{"formula": "iodine monochloride", "sg": "Aem2, orthorhombic", "xc": "r2SCAN+D4", "Cl EFG Vzz [10²¹ V/m²]": 35.77, "asymmetry parameter of the electric field gradient at the chlorine site": 0.11, "³⁵Cl nuclear quadrupole resonance frequency [MHz]": 35.40, "³⁵Cl NQCC [MHz]": 70.67}
{"formula": "SnCl4", "sg": "P-43m", "xc": "r2SCAN+rVV10", "Cl EFG Vzz [10²¹ V/m²]": 24.86, "asymmetry parameter of the electric field gradient at the chlorine site": 0.00, "³⁵Cl nuclear quadrupole resonance frequency [MHz]": 24.56, "³⁵Cl NQCC [MHz]": 49.11}
{"formula": "HCl", "sg": "R-3c", "xc": "r2SCAN+D4", "Cl EFG Vzz [10²¹ V/m²]": 30.61, "asymmetry parameter of the electric field gradient at the chlorine site": 0.09, "³⁵Cl nuclear quadrupole resonance frequency [MHz]": 30.27, "³⁵Cl NQCC [MHz]": 60.46}
{"formula": "dichlorine monoxide", "sg": "I4_1/amd, tetragonal", "xc": "r²SCAN", "Cl EFG Vzz [10²¹ V/m²]": 63.72, "asymmetry parameter of the electric field gradient at the chlorine site": 0.06, "³⁵Cl nuclear quadrupole resonance frequency [MHz]": 62.98, "³⁵Cl NQCC [MHz]": 125.88}
{"formula": "CeCl2F6", "sg": "C2, monoclinic", "xc": "r2SCAN+rVV10", "Cl EFG Vzz [10²¹ V/m²]": 78.17, "asymmetry parameter of the electric field gradient at the chlorine site": 0.01, "³⁵Cl nuclear quadrupole resonance frequency [MHz]": 77.21, "³⁵Cl NQCC [MHz]": 154.42}
{"formula": "AgAuCl4", "sg": "I4/mcm", "xc": "r2SCAN+rVV10", "Cl EFG Vzz [10²¹ V/m²]": 27.12, "asymmetry parameter of the electric field gradient at the chlorine site": 0.34, "³⁵Cl nuclear quadrupole resonance frequency [MHz]": 27.29, "³⁵Cl NQCC [MHz]": 53.57}
{"formula": "Ag4IBr4Cl", "sg": "Cm", "xc": "r2SCAN+rVV10", "Cl EFG Vzz [10²¹ V/m²]": 34.62, "asymmetry parameter of the electric field gradient at the chlorine site": 0.15, "³⁵Cl nuclear quadrupole resonance frequency [MHz]": 34.33, "³⁵Cl NQCC [MHz]": 68.39}
{"formula": "cesium hexachlorogermanate", "sg": "Fm-3m, cubic", "xc": "r²SCAN", "Cl EFG Vzz [10²¹ V/m²]": 20.37, "asymmetry parameter of the electric field gradient at the chlorine site": 0.00, "³⁵Cl nuclear quadrupole resonance frequency [MHz]": 20.12, "³⁵Cl NQCC [MHz]": 40.25}
{"formula": "AlICl6", "sg": "P21", "xc": "r2SCAN+D4", "Cl EFG Vzz [10²¹ V/m²]": 37.47, "asymmetry parameter of the electric field gradient at the chlorine site": 0.20, "³⁵Cl nuclear quadrupole resonance frequency [MHz]": 37.25, "³⁵Cl NQCC [MHz]": 74.02}
{"formula": "Cl3N3S3", "sg": "R3m, rhombohedral", "xc": "r2SCAN+D4", "Cl EFG Vzz [10²¹ V/m²]": 30.48, "asymmetry parameter of the electric field gradient at the chlorine site": 0.09, "³⁵Cl nuclear quadrupole resonance frequency [MHz]": 30.15, "³⁵Cl NQCC [MHz]": 60.21}
{"formula": "chlorogermane", "sg": "Cmc2_1, orthorhombic", "xc": "r²SCAN", "Cl EFG Vzz [10²¹ V/m²]": 19.84, "asymmetry parameter of the electric field gradient at the chlorine site": 0.12, "³⁵Cl nuclear quadrupole resonance frequency [MHz]": 19.64, "³⁵Cl NQCC [MHz]": 39.19}
{"formula": "Cl8Hg2PdRb2", "sg": "C2/m, monoclinic", "xc": "r2SCAN+rVV10", "Cl EFG Vzz [10²¹ V/m²]": 21.11, "asymmetry parameter of the electric field gradient at the chlorine site": 0.15, "³⁵Cl nuclear quadrupole resonance frequency [MHz]": 20.93, "³⁵Cl NQCC [MHz]": 41.70}